DFT results

ZnHF (No. 31), on the lattice of MgHF
functional: HSE06 hybrid DFT
computed energy gap: 3.3 eV